Simulation summary

formula  symmetry  case  method  remark  result
In3AsS3  Cm  -  PET-OMat-S (machine-learned potential)  -  bulk modulus 26 GPa
Nb5W2(100) surface  I4/mmm  film thickness 8.0 Å  HISS  -  work function 3.69 eV
YPtGa4(110) surface  Cmcm  film thickness 4.1 Å  HSE06  doubtful  density of states within about 0.2 eV of the Fermi level 0.372 states/eV per atom
Mn5Co6Si  Immm  (001) surface, 11.9 Å film  PBEsol  -  mean distance to the nearest neighbour 2.376 Å; distance between the film's outermost nuclei 10.02 Å; shortest distance between two atoms 2.312 Å
ZrTi4Se10  P-3m1  neutral Ti vacancy (V_Ti) (site 1 of 2), pure-element reservoirs, 45-atom supercell  HSE06+D3(BJ)  doubtful: it includes the strain energy of another functional's geometry  formation energy 7.56 eV
Sr2CaSnTe4  P2/m  neutral Sr vacancy (V_Sr) (site 1 of 2), pure-element reservoirs, 32-atom supercell  LDA  doubtful: it includes the strain energy of another functional's geometry  formation energy 4.88 eV
TaNb4CN4(110) surface  I4mm  film thickness 8.8 Å  r2SCAN+SOC  -  work function 3.11 eV
TiSn3S7Se  R3m  Bi incorporated on the Sn sublattice (Bi_Sn), 1-in-6 replacement  HSE06  doubtful: it includes the strain energy of another functional's geometry  substitution energy 1.23 eV